DFT results

Mg on C's site next to interstitial H in C in Fd-3m (charge 0, spin 1/2, about Cs symmetry, nucleus: H with 1 C at 1.04 Å and 1 Mg at 1.56 Å, part of the defect, 2.41 Å from the atom with the most spin) was studied in DFT-HSE06, where its ¹H A-tensor principal component of least magnitude equals 0.69 MHz, its ¹H hyperfine parameter A$_2$ (principal values ordered by magnitude) equals 3.11 MHz and its ¹H principal hyperfine coupling constant (largest in magnitude) equals -8.51 MHz.

Ti on Hf's site next to interstitial H in HfO2 in Pca21 (charge -2, spin 1/2, about C1 symmetry, nucleus: H with 3 Hf at 1.95 to 2.54 Å and 2 O at 2.12 to 2.14 Å, part of the defect, 2.62 Å from the atom with the most spin) was studied in DFT-HSE06 (remark: the electron may be partly the host's own), where its ¹H A-tensor principal component of least magnitude equals -5.73 MHz, its ¹H hyperfine parameter A$_2$ (principal values ordered by magnitude) equals -6.16 MHz and its ¹H principal hyperfine coupling constant (largest in magnitude) equals 8.61 MHz.

Within DFT-HSE06, the H-Mg pair (H$_{\mathrm{i}}$–Mg$_{\mathrm{Al}}$) in θ-alumina in C2/m, no. 12 (charge +1, spin 1/2, on the Al site with 6 O at a mean 1.93 Å, about C1 symmetry, nucleus: H with 1 O at 0.98 Å, part of the defect, 3.67 Å from the atom with the most spin) (remark: HSE06, which gave the structure, may spread the hole too far) is found to have a ¹H A-tensor principal component of least magnitude of -1.14 MHz, a ¹H hyperfine parameter A$_2$ (principal values ordered by magnitude) of -1.34 MHz and a ¹H principal hyperfine coupling constant (largest in magnitude) of 2.57 MHz.